Relaxed structures from a DFT study of B on C's site at the C core of the 90° Shockley partial in SiC (F-43m)

They can include metastable forms and reference structures, such as a clean host or a free molecule. Learned potentials proposed many of the starting structures, and made any amorphous part.

The defect in the dipole's cell (BC287Si288, net moment 1 μB), relaxed in r2SCAN:
576
Lattice="15.0888 -15.1411 0.0158 16.9147 15.1411 -0.0209 0 0 12.3218" pbc="T T T"
Si 17.461 -12.284 0.012
C 12.057 -10.413 0.01
Si 13.839 -9.777 0.01
C 8.443 -7.883 0.017
C 13.824 -7.882 0.007
Si 15.608 -7.253 0.006
C 15.643 -5.362 0.005
C 20.921 -5.383 0.004
Si 22.691 -4.793 0.018
Si 6.601 -4.695 0.011
Si 17.429 -4.734 0.003
C 22.729 -2.907 0.018
C 27.845 -2.906 0.007
C 6.526 -2.803 0.006
C 17.534 -2.845 0.001
Si 2.878 -2.195 0.011
Si 14.03 -2.196 0.002
C 2.621 -0.307 0.033
C 14.29 -0.312 0.003
Si 0.818 0.322 0.004
Si 6.053 0.362 0.017
C 16.276 2.213 -0.002
C 27.277 2.16 0.002
Si 18.079 2.843 -0.004
Si 29.05 2.831 -0.007
Si 12.823 2.902 0
C 18.153 4.734 0.001
C 23.551 4.677 0.027
C 12.867 4.768 0.005
Si 25.353 5.327 0.005
Si 14.629 5.381 0.002
Si 19.951 5.354 0.006
C 9.34 7.247 -0.004
C 14.636 7.258 0.005
C 19.967 7.253 0.003
Si 11.104 7.857 0.017
Si 16.401 7.89 -0.001
Si 21.757 7.887 0.007
C 11.08 9.724 0.041
C 16.365 9.777 -0.005
C 21.732 9.789 -0.004
Si 12.828 10.364 0.004
Si 18.129 10.41 -0.007
C 18.034 12.299 -0.015
Si 24.487 -2.352 0.12
Si 10.913 0.503 0.138
Si 23.545 2.745 0.062
B 25.195 -0.437 0.758
Si 8.814 0.507 1.166
C 9.41 -2.731 1.449
C 26.718 -0.455 1.383
C 13.058 -12.933 1.548
C 14.741 -10.405 1.549
C 20.033 -10.365 1.53
Si 16.508 -9.771 1.547
C 11.13 -7.886 1.547
C 16.491 -7.884 1.545
C 21.777 -7.878 1.537
Si 12.93 -7.253 1.548
Si 18.261 -7.251 1.544
Si 23.547 -7.287 1.549
C 12.965 -5.351 1.547
C 18.289 -5.37 1.544
C 7.55 -5.297 1.547
Si 20.062 -4.755 1.546
Si 9.367 -4.66 1.508
Si 14.77 -4.729 1.546
C 20.14 -2.872 1.541
C 14.875 -2.836 1.548
Si 16.691 -2.204 1.539
Si 11.336 -2.15 1.526
C 22.136 -0.389 1.515
C 16.93 -0.317 1.526
Si 18.754 0.31 1.5
Si 30.187 0.313 1.515
C 3.263 2.23 1.534
C 13.646 2.222 1.541
C 18.959 2.198 1.53
C 8.449 2.322 1.466
Si 20.795 2.801 1.536
Si 4.985 2.906 1.516
Si 10.2 2.95 1.524
Si 15.424 2.852 1.54
C 15.495 4.739 1.542
C 20.847 4.707 1.543
C 26.246 4.662 1.54
C 10.22 4.799 1.537
Si 6.698 5.405 1.507
Si 11.989 5.386 1.543
Si 17.275 5.37 1.541
C 17.291 7.261 1.54
C 22.668 7.251 1.549
Si 13.749 7.878 1.545
Si 19.072 7.892 1.54
C 13.715 9.755 1.546
C 19.042 9.788 1.536
Si 15.465 10.399 1.536
Si 20.822 10.431 1.535
C 15.374 12.284 1.524
Si 17.114 12.932 1.524
C 16.898 14.823 1.52
Si 14.818 -12.294 1.551
Si 11.133 -9.804 1.552
Si 7.545 -7.232 1.559
C 23.542 -5.435 1.556
Si 25.289 -4.819 1.612
C 3.827 -2.813 1.556
Si 21.91 -2.273 1.559
Si 26.98 -2.3 1.558
Si 5.612 -2.143 1.568
C 5.34 -0.256 1.613
C 11.755 -0.298 1.589
Si 3.485 0.344 1.564
Si 13.498 0.33 1.558
Si 26.278 2.719 1.553
Si 22.656 5.326 1.566
C 11.989 7.25 1.554
C 25.259 -2.952 1.701
C 24.382 2.107 1.653
Si 23.863 0.203 1.986
C 9.092 -0.275 2.893
Si 8.601 -2.103 3.021
C 29.317 -0.331 3.033
Si 21.309 0.265 3.038
Si 27.463 0.267 2.985
Si 7.579 2.95 3.014
C 7.581 4.805 3.042
C 15.719 -12.925 3.09
Si 17.468 -12.285 3.093
C 12.055 -10.419 3.09
C 17.397 -10.401 3.087
Si 13.837 -9.78 3.088
Si 19.151 -9.759 3.081
C 8.443 -7.885 3.096
C 13.824 -7.885 3.086
C 19.132 -7.887 3.082
Si 15.607 -7.255 3.085
Si 20.895 -7.272 3.08
Si 10.237 -7.231 3.084
C 15.643 -5.365 3.084
C 20.902 -5.415 3.084
C 10.256 -5.302 3.071
Si 22.667 -4.84 3.092
Si 12.079 -4.703 3.087
Si 17.427 -4.736 3.083
Si 6.653 -4.637 3.093
C 22.669 -3.013 3.091
C 27.854 -2.898 3.101
C 12.162 -2.804 3.096
C 17.527 -2.848 3.081
C 6.647 -2.669 3.092
Si 2.87 -2.197 3.089
Si 14.02 -2.19 3.09
Si 19.315 -2.226 3.08
C 2.63 -0.306 3.088
C 14.292 -0.306 3.111
C 19.523 -0.338 3.064
Si 0.83 0.324 3.073
Si 10.863 0.349 3.091
Si 16.099 0.325 3.086
C 11.015 2.24 3.059
C 16.283 2.213 3.078
C 21.654 2.153 3.102
C 27.256 2.165 3.071
C 5.824 2.353 3.068
Si 18.085 2.841 3.074
Si 29.041 2.823 3.063
Si 12.789 2.858 3.075
C 12.846 4.739 3.082
C 18.159 4.736 3.078
C 23.547 4.68 3.128
Si 25.354 5.326 3.086
Si 9.343 5.404 3.072
Si 14.619 5.366 3.081
Si 19.957 5.358 3.082
C 14.629 7.248 3.083
C 9.339 7.259 3.08
C 19.977 7.264 3.08
Si 11.106 7.857 3.096
Si 16.397 7.884 3.08
Si 21.772 7.905 3.084
C 11.089 9.716 3.119
C 16.361 9.772 3.076
C 21.764 9.829 3.075
Si 12.83 10.367 3.091
Si 18.126 10.408 3.073
C 18.029 12.297 3.065
Si 14.475 12.921 3.061
Si 6.016 0.503 3.215
Si 23.532 2.752 3.188
Si 24.343 -2.324 3.268
C 23.785 -0.504 3.811
Si 8.108 0.513 4.25
C 22.263 -0.501 4.438
C 26.735 -0.377 4.549
C 8.439 2.323 4.549
C 13.046 -12.936 4.626
Si 14.814 -12.298 4.63
C 14.737 -10.407 4.629
C 20.031 -10.362 4.63
Si 11.152 -9.779 4.63
Si 16.506 -9.773 4.628
C 11.141 -7.872 4.623
C 16.488 -7.887 4.626
C 21.779 -7.878 4.62
Si 18.258 -7.255 4.623
Si 23.547 -7.28 4.636
Si 7.544 -7.232 4.637
Si 12.935 -7.247 4.625
C 12.97 -5.351 4.622
C 18.284 -5.376 4.624
C 23.544 -5.425 4.642
C 7.55 -5.301 4.633
Si 20.056 -4.768 4.623
Si 9.364 -4.663 4.623
Si 14.772 -4.729 4.624
C 20.125 -2.896 4.623
C 3.81 -2.831 4.624
C 14.88 -2.84 4.624
C 9.402 -2.734 4.619
Si 21.891 -2.331 4.618
Si 26.962 -2.267 4.629
Si 16.691 -2.204 4.622
Si 5.577 -2.144 4.628
C 16.928 -0.318 4.624
Si 3.423 0.336 4.647
Si 13.433 0.342 4.648
Si 18.726 0.316 4.609
Si 30.176 0.312 4.58
C 3.257 2.23 4.623
C 13.635 2.224 4.62
C 18.944 2.205 4.619
Si 15.421 2.849 4.617
Si 20.772 2.82 4.625
Si 26.346 2.809 4.638
Si 4.981 2.911 4.62
Si 10.195 2.904 4.597
C 15.492 4.737 4.62
C 20.838 4.721 4.628
C 26.282 4.713 4.623
C 10.216 4.771 4.607
Si 22.647 5.34 4.649
Si 6.7 5.402 4.593
Si 11.983 5.375 4.623
Si 17.274 5.366 4.619
C 11.986 7.243 4.633
C 17.29 7.257 4.619
C 22.665 7.259 4.63
Si 13.748 7.871 4.624
Si 19.071 7.887 4.62
C 13.717 9.745 4.625
C 19.038 9.78 4.613
Si 15.465 10.398 4.615
Si 20.817 10.422 4.614
C 15.376 12.286 4.604
Si 17.116 12.933 4.604
C 16.905 14.825 4.591
Si 25.299 -4.818 4.677
C 25.277 -2.966 4.73
Si 11.293 -2.152 4.651
C 5.167 -0.282 4.682
C 11.573 -0.267 4.694
C 24.563 2.148 4.744
Si 24.99 0.267 4.972
C 7.828 -0.283 5.96
Si 8.32 -2.137 6.093
C 19.616 -0.337 6.109
C 29.367 -0.338 6.128
Si 21.488 0.26 6.059
Si 27.571 0.263 6.085
C 21.685 2.159 6.141
C 5.876 2.258 6.144
Si 7.589 2.936 6.102
C 7.58 4.792 6.127
Si 9.345 5.389 6.146
C 18.035 12.298 6.147
Si 14.474 12.909 6.143
C 15.714 -12.925 6.172
Si 17.462 -12.284 6.173
C 12.056 -10.413 6.172
C 17.397 -10.396 6.169
Si 13.838 -9.777 6.171
Si 19.149 -9.742 6.163
C 8.443 -7.881 6.178
C 13.823 -7.882 6.168
C 19.137 -7.868 6.163
Si 15.608 -7.253 6.167
Si 20.906 -7.254 6.161
Si 10.241 -7.239 6.165
C 15.642 -5.363 6.166
C 20.926 -5.38 6.166
C 10.271 -5.327 6.151
Si 22.699 -4.785 6.181
Si 6.601 -4.694 6.172
Si 12.089 -4.714 6.162
Si 17.429 -4.734 6.164
C 22.752 -2.9 6.183
C 27.847 -2.914 6.166
C 6.526 -2.803 6.167
C 12.192 -2.822 6.161
C 17.531 -2.845 6.163
Si 2.879 -2.195 6.173
Si 14.029 -2.196 6.164
Si 19.327 -2.22 6.155
C 2.624 -0.308 6.195
C 14.288 -0.312 6.165
Si 0.822 0.323 6.168
Si 16.086 0.325 6.155
Si 6.054 0.362 6.178
C 16.275 2.213 6.16
C 27.272 2.158 6.168
C 11.071 2.349 6.153
Si 18.077 2.844 6.157
Si 23.542 2.759 6.226
Si 29.048 2.831 6.156
Si 12.823 2.902 6.16
C 18.152 4.735 6.162
C 23.548 4.684 6.189
C 12.867 4.768 6.164
Si 25.352 5.332 6.165
Si 14.629 5.38 6.162
Si 19.949 5.356 6.166
C 9.34 7.244 6.155
C 14.636 7.258 6.164
C 19.967 7.254 6.163
Si 11.104 7.855 6.176
Si 16.401 7.889 6.16
Si 21.756 7.889 6.167
C 11.082 9.718 6.2
C 16.365 9.775 6.156
C 21.732 9.79 6.157
Si 12.829 10.358 6.163
Si 18.13 10.409 6.154
Si 24.523 -2.319 6.323
Si 10.913 0.503 6.299
C 25.064 -0.496 6.773
Si 8.814 0.507 7.327
C 26.595 -0.493 7.483
C 9.41 -2.731 7.61
C 22.162 -0.381 7.649
C 8.449 2.321 7.627
C 13.057 -12.934 7.708
Si 14.818 -12.294 7.712
C 14.74 -10.405 7.71
C 20.032 -10.366 7.691
Si 11.132 -9.803 7.713
Si 16.508 -9.77 7.708
C 11.13 -7.885 7.708
C 16.491 -7.883 7.706
C 21.776 -7.881 7.698
Si 12.929 -7.253 7.709
Si 23.546 -7.293 7.709
Si 7.545 -7.23 7.72
Si 18.261 -7.25 7.704
C 12.965 -5.351 7.708
C 18.29 -5.368 7.704
C 23.542 -5.445 7.717
C 7.55 -5.296 7.708
Si 20.064 -4.753 7.705
Si 9.367 -4.66 7.669
Si 14.769 -4.728 7.707
C 20.144 -2.869 7.699
C 3.828 -2.813 7.717
C 14.874 -2.835 7.709
Si 21.919 -2.271 7.71
Si 26.968 -2.329 7.714
Si 16.69 -2.203 7.701
Si 5.613 -2.144 7.729
Si 11.336 -2.15 7.688
C 16.928 -0.316 7.69
Si 3.487 0.344 7.726
Si 13.497 0.331 7.721
Si 18.751 0.313 7.664
Si 30.181 0.313 7.673
C 3.264 2.23 7.695
C 13.646 2.223 7.702
C 18.957 2.201 7.691
Si 26.271 2.727 7.713
Si 20.792 2.807 7.696
Si 4.985 2.905 7.677
Si 10.2 2.949 7.685
Si 15.423 2.852 7.702
C 15.494 4.739 7.703
C 20.845 4.711 7.705
C 26.244 4.667 7.7
C 10.22 4.798 7.698
Si 22.653 5.331 7.728
Si 6.698 5.403 7.668
Si 11.989 5.383 7.703
Si 17.275 5.37 7.702
C 11.989 7.246 7.713
C 17.291 7.26 7.702
C 22.667 7.254 7.71
Si 13.748 7.875 7.706
Si 19.072 7.892 7.702
C 13.715 9.751 7.707
C 19.043 9.787 7.697
Si 15.465 10.396 7.696
Si 20.823 10.431 7.696
C 15.374 12.281 7.685
Si 17.113 12.931 7.685
C 16.894 14.822 7.68
Si 25.292 -4.838 7.778
C 5.342 -0.256 7.775
C 11.754 -0.297 7.75
C 24.381 2.109 7.814
C 25.265 -2.996 7.864
Si 23.912 0.235 8.021
C 9.091 -0.275 9.054
Si 27.414 0.264 9.125
C 15.72 -12.925 9.25
C 12.052 -10.421 9.25
C 17.397 -10.401 9.248
Si 13.836 -9.781 9.249
Si 19.151 -9.76 9.242
C 13.823 -7.886 9.247
C 19.131 -7.887 9.243
Si 15.607 -7.255 9.246
Si 20.894 -7.274 9.24
Si 10.237 -7.23 9.245
C 15.644 -5.365 9.245
C 20.901 -5.417 9.244
C 10.256 -5.302 9.232
Si 22.666 -4.847 9.248
Si 12.08 -4.703 9.248
Si 17.429 -4.734 9.243
C 22.672 -3.021 9.244
C 17.53 -2.847 9.241
Si 2.87 -2.197 9.25
Si 19.32 -2.222 9.237
Si 8.601 -2.103 9.182
C 2.63 -0.306 9.248
C 19.543 -0.334 9.219
C 29.289 -0.335 9.172
Si 0.831 0.324 9.231
Si 16.1 0.326 9.249
Si 21.338 0.269 9.181
C 11.014 2.24 9.221
C 16.283 2.214 9.24
C 27.248 2.163 9.225
C 5.824 2.353 9.229
Si 18.085 2.842 9.236
Si 29.037 2.82 9.222
Si 7.579 2.949 9.175
Si 12.789 2.858 9.237
C 12.846 4.739 9.243
C 18.158 4.736 9.24
C 7.581 4.803 9.203
Si 25.353 5.328 9.248
Si 9.343 5.401 9.233
Si 14.618 5.366 9.243
Si 19.956 5.359 9.245
C 14.629 7.248 9.245
C 9.338 7.254 9.241
C 19.977 7.265 9.242
Si 16.397 7.884 9.241
Si 21.772 7.905 9.246
C 16.361 9.771 9.237
C 21.764 9.829 9.237
Si 18.126 10.407 9.235
C 18.029 12.296 9.225
Si 14.469 12.918 9.216
Si 17.468 -12.285 9.253
C 8.442 -7.884 9.257
Si 6.653 -4.637 9.255
C 27.851 -2.903 9.261
C 12.162 -2.804 9.257
C 6.648 -2.669 9.253
Si 14.021 -2.189 9.252
C 14.292 -0.305 9.274
Si 10.863 0.349 9.252
C 21.656 2.157 9.258
Si 23.531 2.761 9.341
C 23.545 4.684 9.288
Si 11.108 7.847 9.259
C 11.092 9.699 9.283
Si 12.829 10.36 9.252
Si 24.353 -2.35 9.405
Si 6.017 0.502 9.377
C 23.844 -0.517 9.86
Si 8.108 0.512 10.412
C 22.307 -0.504 10.563
C 26.754 -0.384 10.709
Si 30.168 0.312 10.729
C 8.439 2.323 10.711
C 16.901 14.825 10.743
C 13.045 -12.936 10.782
Si 14.813 -12.299 10.788
C 14.737 -10.408 10.79
C 20.031 -10.363 10.791
Si 11.151 -9.782 10.791
Si 16.505 -9.773 10.788
C 11.14 -7.873 10.784
C 16.488 -7.886 10.787
C 21.777 -7.879 10.781
Si 18.258 -7.255 10.783
Si 23.546 -7.283 10.796
Si 7.544 -7.233 10.798
Si 12.935 -7.248 10.786
C 12.97 -5.351 10.783
C 18.284 -5.375 10.784
C 23.541 -5.428 10.802
C 7.55 -5.301 10.794
Si 20.056 -4.767 10.781
Si 25.3 -4.832 10.834
Si 9.364 -4.663 10.784
Si 14.773 -4.729 10.785
C 20.129 -2.892 10.779
C 3.81 -2.831 10.785
C 14.882 -2.84 10.785
C 9.402 -2.734 10.78
Si 21.898 -2.328 10.762
Si 26.963 -2.27 10.79
Si 11.293 -2.152 10.812
Si 16.694 -2.203 10.782
Si 5.577 -2.145 10.79
C 5.166 -0.282 10.843
C 16.936 -0.318 10.783
Si 3.423 0.336 10.807
Si 13.433 0.342 10.809
Si 18.74 0.315 10.766
C 3.256 2.229 10.783
C 13.635 2.224 10.782
C 18.947 2.205 10.779
Si 15.421 2.849 10.779
Si 20.775 2.818 10.784
Si 26.343 2.803 10.798
Si 4.98 2.91 10.781
Si 10.194 2.904 10.759
C 15.492 4.737 10.782
C 20.84 4.719 10.789
C 26.28 4.709 10.782
C 10.216 4.77 10.769
Si 22.648 5.339 10.81
Si 6.699 5.401 10.754
Si 11.984 5.374 10.786
Si 17.274 5.366 10.781
C 11.987 7.24 10.797
C 17.29 7.257 10.781
C 22.665 7.258 10.791
Si 13.748 7.871 10.787
Si 19.07 7.887 10.781
C 13.716 9.746 10.788
C 19.038 9.78 10.775
Si 15.464 10.399 10.776
Si 20.816 10.422 10.775
C 15.373 12.287 10.762
Si 17.115 12.933 10.762
C 25.276 -2.979 10.876
C 11.573 -0.267 10.856
C 24.555 2.144 10.89
Si 24.992 0.242 11.078
C 7.827 -0.283 12.122
Si 21.516 0.257 12.22
Si 27.592 0.267 12.25
C 15.712 -12.926 12.332
C 17.396 -10.397 12.329
Si 19.148 -9.743 12.323
C 19.136 -7.869 12.324
Si 20.904 -7.256 12.322
Si 10.241 -7.241 12.326
C 10.271 -5.328 12.312
Si 12.089 -4.714 12.323
C 12.193 -2.822 12.322
Si 19.332 -2.221 12.314
Si 8.32 -2.137 12.254
C 19.632 -0.34 12.266
C 29.387 -0.334 12.281
Si 16.089 0.324 12.313
C 21.69 2.153 12.301
C 5.876 2.258 12.305
C 11.071 2.349 12.314
Si 7.589 2.936 12.263
C 7.58 4.793 12.288
Si 9.345 5.391 12.308
Si 14.477 12.915 12.302
